Simulation summary

Q: What does DFT (LDA) give for the (110) surface plane of PdAuAgCu [No. 99] (8.1 Å thick layer) (remark: doubtful)?
A: The electronic density of states near the Fermi level (within about 0.2 eV) is 0.404 states/eV per atom.

Task: estimate the DFT-PBEsol result for the (101) surface of YCu4Zn2 [I4/mmm] (7.8 Å film).
Answer: electronic density of states near the Fermi level (within about 0.2 eV) 0.554 states/eV per atom

Q: What does HISS+SOC give for a (001) film of La3Ga2Ge4 (about 8 Å thick (on the ordered crystal's own axes), with In for the outermost Ga)?
A: The electronic density of states near the Fermi level (within about 0.2 eV) is 0.396 states/eV per atom.

Task: estimate the DFT-r2SCAN result for a (001) thin film of ScGe (film thickness ~10 Å).
Answer: electronic density of states near the Fermi level (within about 0.2 eV) 0.718 states/eV per atom